Relaxed structures from a DFT study of the aqueous cleavage of the Si-O bond of Si(OH)2F-OSiH3 (a cluster model of SiO2) by NH2O⁻; 3 further explicit waters

They can include metastable forms and fragments. Learned potentials proposed many of the starting structures.

An intermediate (1 F, 13 H, 1 N, 7 O and 2 Si atoms, charge -1, singlet), relaxed in B3LYP-D4 in a continuum of water:
24
pbc="F F F"
O 0.928 0.32 -0.536
Si -0.208 0.738 0.615
O -1.086 -0.489 1.378
F 1.054 0.512 1.915
O -1.418 0.943 -0.584
Si -2.97 1.394 -0.702
O 3.515 -0.42 1.703
N 3.462 -0.463 0.277
O -1.81 -2.463 -0.479
O 0.094 -1.515 -2.355
O -0.356 2.325 1.147
H 1.84 0.055 -0.23
H -0.636 -0.855 2.153
H -3.556 0.81 -1.937
H -3.109 2.874 -0.791
H -3.786 0.937 0.457
H 4.236 0.121 -0.055
H 3.696 -1.425 0.012
H 0.234 2.532 1.885
H -1.619 -1.796 0.216
H 2.623 -0.081 1.944
H 0.402 -0.799 -1.74
H -1.199 -2.21 -1.205
H -0.33 -1.047 -3.09
